1. RuSi (space group Pm-3m), Ir migration by the vacancy mechanism, on Ru's site, paired with a vacancy of Ru: optB86b-vdW on r2SCAN geometries (remark: not checked against measurements) vacancy–solute binding energy, positive for attraction 0.22 eV
2. VN (vanadium nitride) (space group P-6m2), In diffusion via vacancies, initial configuration In on N site plus V(N), ground-state pair has In shifted to the V site: optB86b-vdW on r2SCAN geometries (remark: not checked against measurements; a structure wasn't relaxed in its final electronic state; the host rearranges differently round the pair and the lone vacancy) vacancy–solute binding energy, positive for attraction 1.22 eV
3. TaSi2 (space group P6222), Bi migration by the vacancy mechanism, on Si's site, paired with a vacancy of Si: optB86b-vdW on r2SCAN geometries (remark: not checked against measurements) vacancy–solute binding energy, positive for attraction 0.93 eV
4. W₂C (ditungsten carbide) (space group P-31m), La diffusion via vacancies, substitutional on the W site, paired with V_W: PBEsol on r2SCAN geometries (remark: not checked against measurements) vacancy–solute binding energy, positive for attraction 2.38 eV
5. NbSi₂ (niobium disilicide) (space group P6₂22), Co diffusion via vacancies, substitutional on the Si site, paired with V_Si: optB86b-vdW on r2SCAN geometries (remark: not checked against measurements) vacancy–solute binding energy, positive for attraction 0.22 eV
6. Ta₂AlC (space group P6₃/mmc), vanadium diffusion via vacancies, substitutional on the Al site, paired with V_Al: PBEsol on r2SCAN geometries (remark: not checked against measurements; a lower resting form in this method isn't counted) vacancy–solute binding energy, positive for attraction -0.07 eV
7. TiB₂ (titanium diboride) (space group P6/mmm), In diffusion via vacancies, substitutional on the Ti site, paired with V_Ti: optB86b-vdW on r2SCAN geometries (remark: not checked against measurements; may not be converged with the cell's size) vacancy–solute binding energy, positive for attraction 0.23 eV
8. Ru₂Al₃ (space group I4/mmm), Be diffusion via vacancies, substitutional on the Ru site, paired with V_Ru: PBEsol on r2SCAN geometries (remark: not checked against measurements) vacancy–solute binding energy, positive for attraction 0.40 eV
9. Ni₃Si (trinickel silicide) (space group Pm-3m), Zn diffusion via vacancies, substitutional on the Ni site, paired with V_Ni: PBEsol on r2SCAN geometries (remark: not checked against measurements) vacancy–solute binding energy, positive for attraction 0.15 eV
10. WC (tungsten carbide) (space group P-6m2), Y diffusion via vacancies, substitutional on the W site, paired with V_W: PBEsol on r2SCAN geometries (remark: not checked against measurements; may not be converged with the cell's size) vacancy–solute binding energy, positive for attraction 1.49 eV
11. Ti2CN (space group I41/amd), Ni migration by the vacancy mechanism, an ordered alloy, on Ti's site, paired with a vacancy of Ti: RPBE on r2SCAN geometries (remark: not checked against measurements) vacancy–solute binding energy, positive for attraction 0.12 eV
12. RuTi (space group Pm-3m), Ga diffusion via vacancies, substitutional on the Ti site, paired with V_Ti: PBEsol on r2SCAN geometries (remark: not checked against measurements) vacancy–solute binding energy, positive for attraction -0.21 eV
13. IrSi (iridium monosilicide) (space group Pnma), Li diffusion via vacancies, Si sublattice, paired with V_Si, lattice parameters b < a < c: PBEsol on r2SCAN geometries (remark: not checked against measurements) vacancy–solute binding energy, positive for attraction 0.10 eV
14. OsAl (space group Pm-3m), In diffusion via vacancies, substitutional on the Os site, paired with V_Os: PBEsol on r2SCAN geometries (remark: not checked against measurements) vacancy–solute binding energy, positive for attraction 0.24 eV